Simulation summary

With DFT (r2SCAN), we obtain for BaFe$_3$O$_6$ (C2/m, #12) a calculated band gap of 0.91 eV.

With r2SCAN+U, we obtain for LiNiCoF$_6$ (Cmmm, #65) a calculated least direct gap of 1.75 eV.

Calculations on Cs$_6$Te$_2$BrCl (P4mm, #99) with r2SCAN+rVV10 yield a density of 3.92 g/cm³, an energy above competing phases of 34 meV/atom and a cohesive energy of 2.85 eV/atom.

With DFT (r2SCAN), we obtain for BeB2O4 (I-4) (no spin) a shear modulus of 172 GPa and a Young's modulus of 412 GPa.

With DFT (r2SCAN), we obtain for Mg$_2$Cu$_2$SbP (Pmc2$_1$, #26) a formation energy of -0.35 eV per atom.

Calculations on cubic Na3Sb (Fm-3m) with hybrid DFT (HSE06) yield a calculated band gap of 1.15 eV. Measurements on Na3Sb (hexagonal, Na3As type, P63/mmc) find a band gap of 1.1 eV (n-type).

Calculations on BaPb(CN$_2$)$_2$ (R$\bar{3}$m, #166) with DFT (r2SCAN) yield a bulk modulus of 57 GPa.

Calculations on ZnPdCl$_6$ (R3, #146) with r2SCAN+rVV10 yield a magnetic moment of 0.00 μB per atom.

With r2SCAN+U, we obtain for BaCoF$_4$ (I4$_1$/a, #88) (remark: the magnetic order is undecided) a largest atomic moment of 2.56 μB, a magnetisation of 0.00 T and a lead of parallel spins over the best other order of -0.5 meV per magnetic atom. As measured, BaCoF4 (Cmc21) has an ordered moment of 3.4 μB (for Co, 4.7 K).

Calculations on Li$_5$SbTe (P4/mmm, #123) with DFT (PBE) yield a volume of 20.0 Å³ per atom.

With r2SCAN+rVV10, we obtain for Ba$_2$AuAs (R$\bar{3}$m, #166) (nonmagnetic calculation) a density of 6.15 g/cm³ and a cohesive energy of 3.89 eV/atom.

With DFT (r2SCAN), we obtain for MnN (F-43m) a calculated band gap of 0.00 eV.

Calculations on K3PbSb3 (Cm) with r2SCAN+rVV10 yield a volume of 37.9 Å³ per atom.

Calculations on Sr$_4$NiRe$_2$O$_{12}$ (R$\bar{3}$m, #166) with r2SCAN+U yield a formation energy of -2.55 eV per atom.

With DFT (PBE), we obtain for Zr$_2$V$_3$N$_3$ (C2, #5) a shear modulus of 110 GPa and a Young's modulus of 285 GPa.

With DFT (r2SCAN), we obtain for YGe$_3$ (Pm$\bar{3}$m, #221) a volume of 19.9 Å³ per atom.